Crystal & Case & Method & Remark & Result \\
\hline
slab model of the orthorhombic Pca21 ZrO$_{2}$ (001) surface (free-standing, 6 cation layers) & polar axis c, 1×2 cell, with 2 × (OH⁻ added on the positive face and H⁺ added on the negative face), doped with 1 Hf for Zr per 53 Å² cell, dopants in the outermost cation layer at the polarization's negative face & r2SCAN+rVV10 & this method missed its lab check & segregation energy from the film's middle (negative if favorable) 0.051 eV per Hf \\
HCOOH(ads) → HCOO(ads) + H(ads) on Mo(110) at a CH$_{2}$CHCHCH$_{2}$ precoverage of 1.8 nm⁻² & 1.12 nm² cell & harmonic transition-state theory on RPBE//rev-vdW-DF2 & the layer has a lower arrangement that the search missed & log10 of the forward rate constant in s⁻¹ (200 °C) 9.0; log10 of the forward rate constant in s⁻¹ (300 °C) 9.7; log10 of the forward rate constant in s⁻¹ (400 °C) 10.2; log10 of the backward rate constant in s⁻¹ (300 °C, per site at unit coverages) -2.3 \\
aqueous reaction of HF$_{2}$⁻ and NH$_{4}$⁺ with SiH(OH)$_{2}$-NHSiH$_{3}$ (a model cluster for Si3N4) that breaks the Si–N bond & 3 further explicit waters, etchant at 1 mol/L, its parts already together, associative path & LC-ωPBE-D3(BJ)/SMD//B3LYP-D4 & this method missed its lab check; the change with temperature is unreliable; ωB97M-V's Si-N barriers are far below those from measured etch rates & log10 of the Eyring rate per bond in s⁻¹ (80 °C, 1 mol/L of preassociated etchant) 4.2 \\
gaseous VF5 & name: vanadium pentafluoride & G0W0@ωB97X-D3(BJ)//ωB97X-D3(BJ) & not checked against measurements & binding energy of occupied level 1 (counted from the highest, with levels of like energy grouped) 15.1 eV; binding energy of occupied level 2 (counted from the highest, with levels of like energy grouped) 15.4 eV; binding energy of occupied level 3 (counted from the highest, with levels of like energy grouped) 16.3 eV; binding energy of occupied level 4 (counted from the highest, with levels of like energy grouped) 16.9 eV; binding energy of occupied level 5 (counted from the highest, with levels of like energy grouped) 17.5 eV; binding energy of occupied level 6 (counted from the highest, with levels of like energy grouped) 18.1 eV \\